Simulation summary

Within r2SCAN+U, Fe(SO4)2 (#146) is found to have an average electron effective mass of 15.00 m0.
Within r2SCAN, LaMgPdAg (#160) is found to have a ħω_p of 4.51 eV, a root-mean-square Fermi velocity of 5.68 ×10⁵ m/s, a λ × ρ_0 of 15.1 ×10⁻¹⁶ Ω m², a lowest Drude plasma frequency of 3.10 eV, a Drude plasma energy (maximum over directions) of 5.07 eV and a resistivity × MFP along the best axis of 12.2 ×10⁻¹⁶ Ω m².
AgBiOSe (Pca21) was studied in r2SCAN, where its shortest Bi–O bond length equals 2.31 Å and its shortest Ag–Se bond length equals 2.63 Å.
CsPbInBr4 (#107) was studied in r2SCAN+rVV10, where its occupied In 5s band centre relative to the VBM equals -2.90 eV, its number of 5p electrons per indium atom in filled states equals 0.7, its number of 4p electrons per bromine atom in filled states equals 5.5 and its occupied Br 4p band centre relative to the VBM equals -2.14 eV.
CaGaGe (#62) was studied in r2SCAN, where its number of 4p electrons per germanium atom in filled states equals 3.3 and its occupied Ge 4p band centre relative to E_F equals -3.05 eV.
Within r2SCAN, Mg2Ag3Zn (#65) is found to have a ħω_p of 7.27 eV, a root-mean-square Fermi velocity of 12.3 ×10⁵ m/s, a λ × ρ_0 of 11.9 ×10⁻¹⁶ Ω m², a lowest Drude plasma frequency of 6.60 eV, a Drude plasma energy (maximum over directions) of 7.89 eV and a resistivity × MFP along the best axis of 10.3 ×10⁻¹⁶ Ω m².
Ca2Cu2In (#65) was studied in r2SCAN, where its bare conduction-electron plasma energy E_p equals 5.40 eV, its smallest principal Drude plasma energy ħω_p equals 4.73 eV, its lowest plasmon energy equals 10.90 eV, its −Re(ε)/Im(ε) at a wavelength of 633 nm equals 1.1, its fraction of incident sunlight absorbed by an opaque specimen equals 32 % and its luminous transmittance of a 10 nm thick film equals 45 %.
Within r2SCAN+rVV10, Hg3HfSe2Cl6 (P21/c) is found to have an average electron effective mass of 0.96 m0.
La4N2S (C2/m) was studied in r2SCAN, where its mean interband ε″ (800–2500 nm) equals 19.
Within r2SCAN, HfZr2Zn6 (P6/mmm) is found to have a ρλ product along the least favorable axis of 12.9 ×10⁻¹⁶ Ω m².
La2Ag3GaAl4 (#115) was studied in r2SCAN, where its hyperbolic bandwidth equals 0.00 eV and its mean interband ε″ (800–2500 nm) equals 26.
Within r2SCAN+rVV10, NiVSe4 (#10) is found to have a ħω_p of 2.48 eV, a root-mean-square Fermi velocity of 3.59 ×10⁵ m/s, a λ × ρ_0 of 30.7 ×10⁻¹⁶ Ω m², a lowest Drude plasma frequency of 1.77 eV, a Drude plasma energy (maximum over directions) of 2.94 eV and a resistivity × MFP along the best axis of 22.6 ×10⁻¹⁶ Ω m².